DFT results

KNaVSe3 (space group C2/c, no. 15) / r²SCAN+rVV10 / V atomic magnetic moment μ(V): 1.08 μ_B
Fe4Pd2Pt3 (space group C2/m) / r2SCAN / Pd atomic magnetic moment μ(Pd): 0.31 μ_B